DFT results

HSE06 gives the C_Si–V_Si center in beta-silicon nitride (charge 0, spin 1, about C1 symmetry, nucleus: Si with 4 N at 1.70 to 1.80 Å, 1.7 Å from the atom with the most spin) (remark: the ground state is unsure) a ∫(ρ↑ − ρ↓) dV over the atom's Voronoi cell of 0.003 electrons, a net s-electron spin within the atom's projector augmented-wave sphere of -0.004 electrons, a p contribution to the site's PAW-sphere spin magnetisation of -0.006 electrons and a d contribution to the site's PAW-sphere spin magnetisation of 0.009 electrons. transition-state theory with Eckart tunneling on PW6B95-D3(BJ)//ωB97X-D3(BJ) predicts that the formation of Rh(NH₂)₂Cl(PF₃) from RhCl(PF₃) and N₂H₄ by gas-phase oxidative addition (remark: the same calculation in ωB97M-V missed its lab check on rates; needs a change of spin, so may be far slower; may be far slower at low pressure; a path in another spin may be far faster) has a log10 of the triplet-channel high-pressure limiting rate coefficient in cm³ molecule⁻¹ s⁻¹ at 100 °C of -20.9, a log10 of the triplet-channel high-pressure limiting rate coefficient in cm³ molecule⁻¹ s⁻¹ at 200 °C of -19.5, a log10 of the triplet-channel high-pressure limiting rate coefficient in cm³ molecule⁻¹ s⁻¹ at 300 °C of -18.5 and a log10 of the triplet-channel high-pressure limiting rate coefficient in cm³ molecule⁻¹ s⁻¹ at 400 °C of -17.8. r2SCAN predicts that a Ca_Si center in quartz (silica) in No. 154 (remark: this charge state isn't settled) has a nearest-neighbour Ca–O distance, charge state +4 of 2.28 Å, an off-center displacement of Ca (charge state +4) of 2.36 Å, a nearest-neighbour Ca–O distance, charge state +3 of 2.13 Å, an off-center displacement of Ca (charge state +3) of 2.15 Å, a nearest-neighbour Ca–O distance, charge state +1 of 2.21 Å and an off-center displacement of Ca (charge state +1) of 1.74 Å. r2SCAN+rVV10 predicts that the reaction P (adatom) + Si (top layer) → P (top layer) + Si (adatom) (an adatom's exchange into the top layer) on clean Si₀.₅Ge₀.₅(001)-(2×1) strained to Si (−2.0%) (2.36 nm² slab cell) (remark: not checked against measurements; one random arrangement of the alloy) has a ΔE_rxn of 0.13 eV and an energy of reaction to the product, lowest-energy site found of -0.01 eV. r2SCAN with half a core hole predicts that an O atom (neighbours Ga at 1.85 Å (which has 4 O), Zn at 1.91 Å (4 O), In at 2.15 Å (6 O)) in non-crystalline In–Ga–Zn oxide with [In]:[Ga]:[Zn] = 1:2:1 (pristine structure from quench run 1, 1 eV line broadening, absolute energy scale set by the measured peak of ZnO) (remark: not checked against measurements; a learned potential made the glass) has an absolute height of the 1st of 3 peaks in the oxygen K-edge absorption spectrum of 1.11 Mb, a maximum cross-section σ_max of O K-edge absorption peak 2 of 3 of 1.19 Mb and an O K-edge XANES intensity at the top of peak 3 of 3 (as a cross section) of 0.47 Mb. RPBE//rev-vdW-DF2 gives the reaction RuO(dmpd)* → RuO* + dmpd* on Ru(10-11) (dmpd: 2,4-dimethylpentadienyl) a forward activation barrier from the adsorbed reactant of 0.72 eV. r2SCAN+rVV10 predicts that the reaction Si-H + HBr → Si-Br + H2 of one molecule with one Si-H bond in a-SiCN:H (39 at.% H, Si₃₆N₂₂C₂₈H₅₄) (single site chosen for low product energy, bond length: 1.49 Å, attacked Si coordination: 1 H + 3 N, leaving H coordination: 1 Si) (remark: barely checked against measurements; the glass is a bond-switching model; other bonds change too; probably about 0.2 eV too low, to judge by coupled cluster on molecules) has a transition-state energy relative to the gas-phase molecule and pristine glass of 0.91 eV and a transition-state energy above the molecule's lowest state beside the bond of 0.68 eV. ωB97X-D3(BJ) gives gaseous Nb(CH3O)4(HCHO) an electric dipole moment of 0.62 D. one-shot HSE06 on r2SCAN+rVV10 orbitals and geometries gives a free-standing (110) film of 7 cation layers cut from rock salt (Fm-3m) MgO (bare) (remark: not checked against measurements; the k-mesh can miss a band edge) an electron affinity (EA) based on the bulk conduction band edge, averaged over the top and bottom surfaces of 0.08 eV. HSE06 predicts that Au on Hf's site in monoclinic HfO2 in P21/c (net spin 1 μB at charge -4 and 0 μB at charge -5) (remark: it has rearranged away from the named sites; one charge is never the lowest (negative U); an unsure charge correction; the host also self-traps holes; such energies were too low in their lab check) has a vertical PL energy, valence band hole captured by the defect at q = -5 of 3.05 eV and a vertical valence-band-to-defect transition energy, initial charge -4 of 5.67 eV. HSE06 on r2SCAN geometries predicts that Al on Si's site at the Si core of the basal 30° Shockley partial in SiC in P63mc (4H polytype, Burgers vector 1/3⟨1-100⟩, line along ⟨11-20⟩, glide plane (0001), core structure: glide set, with its core atoms paired along the line, one defect per 12.3 Å of line) (remark: the same calculation in r2SCAN missed its lab check in Si) has a binding energy to the dislocation (positive = attractive) at a Fermi level 0.72 eV above the VBM of 1.62 eV and a binding energy to the dislocation (positive = attractive) at a Fermi level 2.96 eV above the VBM of 0.36 eV. ωB97M-V//ωB97X-D3(BJ) gives the F⁻ + SnF₂Cl dissociation channel of isolated SnF₃Cl⁻ (remark: not checked against measurements) a ΔE_diss(0 K) of 3.74 eV. r2SCAN with HSE06 band edges predicts that an Au_Zn center in wurtzite zinc oxide in No. 186 (remark: such peaks were too low in GaN; this method missed its lab check on levels) has a free-to-bound emission peak (radiative hole capture, initial q = -1) of 1.18 eV. ωB97M-V/SMD//B3LYP-D4 with 12 explicit outer waters gives [Mn(HO₂)(H₂O)₅]²⁺ in aqueous solution (octahedral, quintet, ligand bound by 1 O, protonated at O; ligand, in any protonation state: peroxide) (remark: spin-contaminated) an intrinsic atomic orbital charge summed over the explicit outer waters of 0.79 e. TASK on r2SCAN+rVV10 geometries predicts that a short-circuited Mo(110)/Hf₀.₅Zr₀.₅O₂(001)/Mo(110) capacitor with a polar Pca2_1 film (8 cation planes thick, ordered alloy, bcc Mo strained to fit the film, abrupt single-domain model, polarization counted from cubic fluorite, with 1/2 O removed for each outermost cation at its top interface, polarized away from the top interface) (remark: not checked against measurements) has an out-of-plane electric field E_film (negative if opposed to the polarization P) of -0.1 MV/cm. scalar-relativistic Hartree-Fock predicts that an isolated pair of neutral Si and Cd atoms (lowest electronic state found, relative to the separate atoms) (remark: not checked against measurements) has a pair interaction energy at an interatomic distance of 1.1 Å of 69.85 eV, a pair interaction energy at an interatomic distance of 1.2 Å of 45.90 eV, a pair interaction energy at an interatomic distance of 1.3 Å of 30.94 eV, a pair interaction energy at an interatomic distance of 1.4 Å of 21.24 eV, a pair interaction energy at an interatomic distance of 1.5 Å of 14.72 eV and a pair interaction energy at an interatomic distance of 1.6 Å of 10.21 eV. vdW-DF2 gives BCl3 adsorbed on bare Ta(110) (coverage 0.81 per nm², reacted: split into BCl (on Ta) and 2 × Cl (on Ta), 2 B-Cl bonds opened) (remark: the same calculation in r2SCAN+rVV10 missed its lab check; other products may be lower) a reactive adsorption energy E_ads vs. gas-phase adsorbate (more negative = stronger binding) of -4.00 eV. transition-state theory on rev-vdW-DF2//r2SCAN+rVV10 predicts that the reaction [C4H9S]* + HfCl4 → Cl* + [C4H9S]HfCl3 at a full inhibitor layer of butanethiol (bound by BuSH + OH* → C4H9S* + H2O; 3.1 per nm²) on a-Ta₂O₅ with a surface OH coverage of 4.7 per nm² (lateral cell area 1.27 nm², under 10 Pa of gas) (remark: not checked against measurements; a lower path may exist; from a constrained structure, not a true saddle; one patch of a glass that a learned potential made; the products lie above the transition state; the slab has a lower form; the top may be a constrained point on the way into the layer; with estimated vibrations) has a log10 of the rate constant from the adsorbed state in s⁻¹ at 250 °C of 3.6. DD-RSH-CAM gives P on O's site in HfSiO4 in I41/amd (remark: this method missed its lab check on levels) a PL FWHM (300 K, hole capture, initial charge -1) of 0.67 eV. r2SCAN predicts that F at a vacancy trap site in tungsten in No. 223 (the lowest of the inequivalent W sites, F next to 3 W, including the vacancy's formation, F taken from F2 gas) (remark: not checked against measurements) has an E_sol (no ZPE) of 2.43 eV and a ZPE-corrected solution energy of 2.46 eV. rev-vdW-DF2 predicts that O2 on S's site in free-standing monolayer 1T-ZrS2 (remark: the same atoms are lower as another defect; such values missed their lab check) has a (0/2-) defect level above the top of the valence band of 1.59 eV, a (0/2-) defect level below the bottom of the conduction band of -0.45 eV, an absolute (0/-2) transition level (vacuum level = 0) of -5.00 eV, a (2+/0) defect level above the top of the valence band of -0.45 eV, a (2+/0) defect level below the bottom of the conduction band of 1.59 eV and an absolute (+2/0) transition level (vacuum level = 0) of -7.04 eV. HSE06 predicts that V_In–H complex near the a-HfO₂/a-In₂O₃ interface (a-In₂O₃ side of interface 1, d = 3.0 Å) (remark: one site in one model; includes a wider rearrangement of the stack; not checked against measurements) has a binding energy of H relative to a free H atom (positive if bound), charge state +1 before and after binding of 3.96 eV, a binding energy of H relative to a free H atom (positive if bound), charge state 0 before and after binding of 5.01 eV, a binding energy of H relative to a free H atom (positive if bound), charge state -1 before and after binding of 5.49 eV, a binding energy of H relative to a free H atom (positive if bound), charge state -2 before and after binding of 7.05 eV, an Eb(H) at EF = EV of a-In₂O₃ (vs. free H atom, Eb > 0 means bound) of 5.99 eV and a dissociation energy for release of a free H atom, EF at midgap of a-In₂O₃ of 4.78 eV. r2SCAN+rVV10 gives the etch step (*O)SiF3 + HF(g) → *OH + SiF4(g) (HF breaking the last Si-O back bond; once the site has reacted with 2 HF; the site also has a dative bond to *NH2) on amorphous Si2N2O with 1.7 NH2, 3.4 OH and 3.4 NH per nm² (at the Si that starts bonded to F at 1.64, F at 1.64, F at 1.67, N at 1.75 and O at 1.77 Å, whose 1.77 Å bond breaks, 1.18 nm² cell) (remark: this method missed its lab check on barriers; a higher saddle may lie on the way; its edge-sharing tetrahedra may be unusually reactive; one patch of a glass that a learned potential made; one site of one small amorphous model; the reference surface relaxed to a lower form; the saddle covers only a later part of the step; the surface is metastable, as it has a lower form) an activation energy from the adsorbed state of 1.73 eV and a relative TS energy (separated reactants = 0) of 0.99 eV. r2SCAN predicts that interstitial H (charge +1) in amorphous InGaZnO4 of low density (5.24 g/cm³) (remark: not checked against measurements; a learned potential made the glass; without the cell's charged background, about 0.2 eV higher per unit of positive charge; with the core hole its sign may differ; some sites aren't minima in HSE06; some sites include a lasting rearrangement of the glass) has an initial-state O 1s ⟨EB(with defect) − EB(without defect)⟩ over the same non-OH O atoms within 4 Å of the defect (average of 31 sites) of 0.13 eV, an O 1s core-level shift ΔEB in the initial-state approximation, averaged over O within 4 Å of the defect excluding hydroxyl groups and referenced to those atoms without the defect (lowest value among 31 sites) of -0.05 eV and an initial-state O 1s ⟨EB(with defect) − EB(without defect)⟩ over the same non-OH O atoms within 4 Å of the defect (maximum of 31 sites) of 0.23 eV.